{"formula": "kesterite copper zinc germanium sulfide", "case": "Si-on-Zn substitution, 1 in 5", "xc": "MACE-MPA-0 (machine-learned potential)", "substitution energy [eV]": 1.54}
{"formula": "Ga8P5As3", "sg": "P1, #1", "case": "Ge-on-As substitution (site 3 of 3), 1 in 6", "xc": "DFT-r2SCAN", "remark": "doubtful", "substitution energy [eV]": 1.45}
{"formula": "Ca2ScAgTe4", "sg": "P2/m, #10", "case": "Cu-on-Ca substitution (site 2 of 2), 1 in 8", "xc": "PET-MAD-S 1.6 (machine-learned potential)", "substitution energy [eV]": 4.12}
{"formula": "Ti2Ru4PtAl3", "sg": "Cm, #8", "case": "Zn-on-Al substitution (next to 3 Al, 8 Ru and 3 Ti), 1 in 9", "xc": "DFT-PBEsol", "remark": "doubtful: it relaxed to a cell whose proportions differ from the given one's by over 8%", "substitution energy [eV]": 1.65}
{"formula": "Cd7Se3Te4", "sg": "R3m", "case": "Br substituting for Te (site 1 of 4), 1 in 12", "xc": "SevenNet-l3i5 (machine-learned potential)", "substitution energy [eV]": -0.51}
{"formula": "Li8N2Te", "sg": "I41md, #109", "case": "As-on-Te substitution, 1 in 4", "xc": "optPBE-vdW", "substitution energy [eV]": 1.66}
{"formula": "Nb2MoO8", "sg": "P1, #1", "case": "Zr-on-Nb substitution (site 2 of 2), 1 in 6", "xc": "DFT-r2SCAN", "remark": "doubtful", "substitution energy [eV]": 0.31}
{"formula": "Ba6Ga5N", "sg": "R-3c", "case": "Cd substituting for Ga (4-fold site), 1 in 10", "xc": "PET-MAD-S 1.6 (machine-learned potential)", "substitution energy [eV]": 0.73}